Simulation summary

Zn2Ga2InAlO8 (Pm, no. 6), -1% uniaxial strain along [100] | DFT (PBEsol) | energy relative to the unstrained structure: 0.642 meV per atom | uniaxial tensile stress (negative in compression): -1.734 GPa
Sn3Sr2BaO9 (P4/mmm, no. 123), -1.6% biaxial strain in the (001) plane | PET-OMAD-S+D3(BJ) (machine-learned potential) | energy relative to the unstrained structure: 7.868 meV per atom | avg. in-plane stress (+ = tension): -6.115 GPa
clausthalite (PbSe), +2% biaxial strain in the (001) plane, other dimensions held | r2SCAN meta-GGA | energy relative to the unstrained structure: 9.239 meV per atom | avg. in-plane stress (+ = tension): 2.486 GPa
Co2VTiSi2 (P2_1/m, no. 11), -2% biaxial strain in the (001) plane | DFT-LDA | energy relative to the unstrained structure: 11.84 meV per atom | avg. in-plane stress (+ = tension): -7.984 GPa
SnSi3O8 (C2, no. 5), -2% biaxial strain in the (001) plane | rigid-ion Morse (force field) | energy relative to the unstrained structure: 1.339 meV per atom | avg. in-plane stress (+ = tension): -0.783 GPa
Fe2Mo2NbSc (Imm2, no. 44), +1% uniaxial strain along [010] | SevenNet-l3i5 (machine-learned potential) | energy relative to the unstrained structure: 0.505 meV per atom | uniaxial tensile stress (negative in compression): 1.071 GPa
CoPt3Ni2Cu6 (Pmm2), -1.2% biaxial strain in the (100) plane | PET-OMat-S (machine-learned potential) | energy relative to the unstrained structure: 3.248 meV per atom | avg. in-plane stress (+ = tension): -3.370 GPa
κ-Co3AlC (Pm-3m), +4.5% shear strain between [110] and [001] | WC | energy relative to the unstrained structure: 6.066 meV per atom | tangential stress: 4.252 GPa
Ba2SrTi3O9 (Pmm2), -0.5% uniaxial strain along [100] | DFT (PBE) | energy relative to the unstrained structure: 0.192 meV per atom | uniaxial tensile stress (negative in compression): -0.935 GPa
ScGe2SbTe5 (P3m1, no. 156), +1.2% uniaxial strain along [11-20] | rev-vdW-DF2 | energy relative to the unstrained structure: 0.763 meV per atom | uniaxial tensile stress (negative in compression): 0.728 GPa
ZrWO5 (Pm), +2% biaxial strain in the (001) plane, other dimensions held | r2SCAN meta-GGA (remark: doubtful) | energy relative to the unstrained structure: 11.54 meV per atom
VSe2, 2D sheet, -1.5% uniaxial strain along a shortest lattice vector | MACE-MPA-0 (machine-learned potential) | energy relative to the unstrained structure: 1.330 meV per atom | 2D uniaxial stress σ (positive in tension): -0.878 N/m
TiZrLaKO6 (I-4, no. 82), -1.5% biaxial strain in the (001) plane | r2SCAN meta-GGA | energy relative to the unstrained structure: 6.128 meV per atom | avg. in-plane stress (+ = tension): -4.903 GPa
ZnCdO2 (P3m1, no. 156), +1% biaxial strain in the (0001) plane | DFT (PBEsol) | energy relative to the unstrained structure: 1.111 meV per atom | avg. in-plane stress (+ = tension): 1.368 GPa
Sn4As3 (R-3m), +3.6% uniaxial strain along [1-100] | PET-MAD-S 1.6 (machine-learned potential) | energy relative to the unstrained structure: 6.959 meV per atom | uniaxial tensile stress (negative in compression): 2.505 GPa
AlIn5P4As2 (Cm, no. 8), +3% biaxial strain in the (001) plane | PET-MAD-S 1.6 (machine-learned potential) | energy relative to the unstrained structure: 18.56 meV per atom | avg. in-plane stress (+ = tension): 3.737 GPa
Ge2N2O (Cmc2_1, no. 36), -3% biaxial strain in the (010) plane | revPBE+D3(BJ) | energy relative to the unstrained structure: 16.29 meV per atom | avg. in-plane stress (+ = tension): -6.729 GPa
In6P5As (C222), +2% biaxial strain in the (001) plane | PET-OMAD-S (machine-learned potential) | energy relative to the unstrained structure: 5.180 meV per atom | avg. in-plane stress (+ = tension): 1.581 GPa
BiLiO2 (P4mm, no. 99), +1.5% biaxial strain in the (100) plane | vdW-DF2 (remark: doubtful: the cell's symmetry or starting geometry may have kept it from a lower structure) | energy relative to the unstrained structure: -0.381 meV per atom | avg. in-plane stress (+ = tension): -0.178 GPa
Al10Ni3Rh2 (P4/mmm, no. 123), +1.5% biaxial strain in the (001) plane | PET-OMat-S (machine-learned potential) | energy relative to the unstrained structure: 4.436 meV per atom | avg. in-plane stress (+ = tension): 2.852 GPa
NbAlO4 (Cmmm, no. 65), +2% uniaxial strain along [001] | DFT (PBE) | energy relative to the unstrained structure: 4.854 meV per atom | uniaxial tensile stress (negative in compression): 7.372 GPa
TiTlCsF6 (P3m1, no. 156), -3% uniaxial strain along [11-20] | DFT (PBEsol) | energy relative to the unstrained structure: 1.576 meV per atom | uniaxial tensile stress (negative in compression): -0.856 GPa
RbZn4As3 (P4/mmm), +1.6% uniaxial strain along [110] | CHGNet 0.3.0+D3(BJ) (machine-learned potential) | energy relative to the unstrained structure: 0.340 meV per atom | uniaxial tensile stress (negative in compression): 0.285 GPa
MgKSb (P4/nmm, no. 129), -4.5% biaxial strain in the (110) plane | r2SCAN+D4 | energy relative to the unstrained structure: 35.57 meV per atom | avg. in-plane stress (+ = tension): -3.306 GPa